Simulation summary

r2SCAN+rVV10 run on HCl/β-Ga2O3(010) (reconstructed, initially bare, HCl coverage 7.3 nm⁻²), 1.37 nm² cell (remark: a rebuilt layer, which a real surface needn't reach; from a provisional projection) finished: arithmetic mean of the H-O ICOHP over added H atoms bonded to 1 O = -9.03 eV, mean H-O bond order (ICOBI) for added H bonded to 1 O = 0.74
r2SCAN+rVV10 run on bixbyite-type Y2O3(111) prehydroxylated with 3.1 OH/nm² in bridge sites, after uptake of 4.1 HF/nm², 1.94 nm² cell (remark: from a provisional projection) finished: arithmetic mean of the H-O ICOHP over added H atoms bonded to 1 O = -9.36 eV, mean H-O bond order (ICOBI) for added H bonded to 1 O = 0.82
r2SCAN+rVV10 run on initially clean (0001) facet of α-phase Al2O3 with HCl adsorbed to a surface density of 7.3 × 10¹⁴ molecules/cm², 1.37 nm² cell (remark: a rebuilt layer, which a real surface needn't reach; from a provisional projection) finished: arithmetic mean of the H-O ICOHP over added H atoms bonded to 1 O = -9.11 eV, mean H-O bond order (ICOBI) for added H bonded to 1 O = 0.75
r2SCAN+rVV10 run on previously adsorbate-free (110) face of rutile-structure TiO2 loaded with 0.9 HCl per square nanometer, 1.15 nm² cell (remark: from a provisional projection; sensitive to the slab's thickness) finished: arithmetic mean of the H-O ICOHP over added H atoms bonded to 1 O = -9.23 eV, mean H-O bond order (ICOBI) for added H bonded to 1 O = 0.75